DFT results

Crystal & Symmetry & Functional & Result \\
\hline
SrLaN₃ (strontium lanthanum nitride) & C2/m & r²SCAN & mass density 5.24 g/cm^3; cohesive energy per atom 4.87 eV/atom; electronic density of states at the Fermi level N(EF) 0.219 per eV per atom \\
LiGa3As2Te2 & F-43m & r2SCAN+rVV10 & formation energy from the elements -0.48 eV/atom \\